{"compound": "silver subfluoride (Ag2F)", "space_group": "P-3m1", "method": "r²SCAN", "bare Drude plasma energy [eV]": 4.78, "minimum unscreened plasma energy over polarizations [eV]": 2.27, "lowest plasmon energy ħω_pl [eV]": 2.22, "interband transition threshold [eV]": 2.46, "energy width of the transparent range above the plasmon [eV]": 0.24, "solar absorptance of an opaque sample [%]": 46}
{"compound": "Li2CuO2", "space_group": "C2/m", "method": "r2SCAN+U", "Cu NQCC (absolute value) [MHz]": 32.2, "highest Cu NQR frequency [MHz]": 16.1, "electric field gradient (EFG) V_zz at oxygen nuclei [×10²¹ V/m²]": -3.89, "O quadrupolar asymmetry parameter η_Q": 0.05, "O NQCC (absolute value) [MHz]": 2.41, "highest O NQR frequency [MHz]": 0.723}
{"compound": "LiPbRu2O8", "space_group": "C2/m", "method": "r²SCAN", "electric field gradient (EFG) V_zz at ruthenium nuclei [×10²¹ V/m²]": 2.09, "Ru quadrupolar asymmetry parameter η_Q": 0.16, "Ru NQCC (absolute value) [MHz]": 23.3, "highest Ru NQR frequency [MHz]": 6.95}
{"compound": "Zr3Zn4Sn2", "space_group": "C2/m", "method": "r²SCAN", "volume-normalized absorption cross section of a small nanosphere in water (400–700 nm) [μm²/μm³]": 12, "volume-normalized absorption cross section of a small nanosphere in water (700–1350 nm) [μm²/μm³]": 4.9}
{"compound": "Sc2PdAl", "space_group": "P4/mmm", "method": "r²SCAN", "cell volume per atom [Å^3/atom]": 18.6}
{"compound": "C12H12F6N2O4Si", "space_group": "P21/c", "method": "r2SCAN+rVV10", "mean atoms-in-molecules (AIM) charge on N [e]": -1.36, "mean atoms-in-molecules (AIM) charge on H [e]": 0.32, "mean atoms-in-molecules (AIM) charge on Si [e]": 3.41, "mean atoms-in-molecules (AIM) charge on C [e]": 0.46, "mean atoms-in-molecules (AIM) charge on O [e]": -1.22, "mean atoms-in-molecules (AIM) charge on F [e]": -0.86}
{"compound": "C11H11ClN4O2", "space_group": "Cc", "method": "r2SCAN+rVV10", "mean atoms-in-molecules (AIM) charge on C [e]": 0.58, "mean atoms-in-molecules (AIM) charge on H [e]": 0.16, "mean atoms-in-molecules (AIM) charge on O [e]": -1.25, "mean atoms-in-molecules (AIM) charge on N [e]": -1.32, "mean atoms-in-molecules (AIM) charge on Cl [e]": -0.27}
{"compound": "Ni2B", "space_group": "C2/m", "method": "r²SCAN", "volume-normalized absorption cross section of a small nanosphere in water (400–700 nm) [μm²/μm³]": 18, "volume-normalized absorption cross section of a small nanosphere in water (700–1350 nm) [μm²/μm³]": 4.5}
{"compound": "CuMgPtO4", "space_group": "Imma", "method": "r²SCAN", "density of states effective mass for electrons [m_e]": 7.8, "N_C (300 K) [cm^-3]": 5.5e+20, "energy difference from the first conduction band to the next with the same spin [eV]": 0.05, "valence-band hole effective mass [m_e]": 4.8, "hole density-of-states effective mass [m_e]": 4.5, "effective valence band density of states (300 K) [cm^-3]": 2.4e+20}
{"compound": "YbPS4", "space_group": "I41/acd", "method": "r²SCAN", "magnetic moment per atom [μB per atom]": 0.00}
{"compound": "Ti3PdPt2ZnIn2", "space_group": "Amm2", "method": "r²SCAN", "remark": "metallic, and in good metals electrons carry most of the heat", "B/G": 2.41, "v_l [km s⁻¹]": 4.70, "speed of sound (transverse waves) [km s⁻¹]": 2.43, "mean sound speed [km s⁻¹]": 2.72, "Debye temperature [K]": 317, "κ_ph,min [W/m·K]": 0.82}
{"compound": "Cs2AsH", "space_group": "Cmcm", "method": "r2SCAN+rVV10", "modulus of elasticity in shear [GPa]": 3.8, "modulus of elasticity [GPa]": 10.2, "Poisson's coefficient ν": 0.35, "ρ [g/cm³]": 3.54, "B [GPa]": 11.1, "universal anisotropy index (5G_V/G_R + K_V/K_R − 6)": 0.81}